tetragonal Sc₂CuGa₂ (#127)
functional: MS1
remark: doubtful: it includes the strain energy of another functional's geometry
formation energy per atom: -0.6 eV/atom

monoclinic GdBiO₃ (#8)
functional: PBEsol
formation energy per atom: -2.3 eV/atom

In3GaTe2Se2 (Pm)
functional: MACE-MPA-0+D3(BJ) (machine-learned potential)
formation energy per atom: -0.4 eV/atom

monoclinic TaTi₂SnS₈ (#10)
functional: rev-vdW-DF2
formation energy per atom: -1.1 eV/atom

tetragonal Sr₂Ca₂In₂N (#141)
functional: PBEsol
formation energy per atom: -0.6 eV/atom

monoclinic AlInO₃ (#12)
functional: MACE-MPA-0 (machine-learned potential)
formation energy per atom: -2.4 eV/atom

IrSnS4 (C2/m)
functional: r2SCAN+SOC
remark: doubtful: it includes the strain energy of another functional's geometry
formation energy per atom: -0.4 eV/atom

CuIn (I4/m)
functional: r2SCAN
formation energy per atom: 0.1 eV/atom

monoclinic Ba₄Pb₂Bi₅ (#10)
functional: PET-OMat-S (machine-learned potential)
formation energy per atom: -0.6 eV/atom

monoclinic Mn₂Hf₃S₈ (#12)
functional: r2SCAN
formation energy per atom: -1.6 eV/atom

hexagonal Mg₂RhAl₃ (#194)
functional: PBEsol
formation energy per atom: -0.4 eV/atom

rhombohedral BeZn₃Te₃S (#160)
functional: SCAN+rVV10
remark: doubtful: the cell isn't fully relaxed
formation energy per atom: -0.5 eV/atom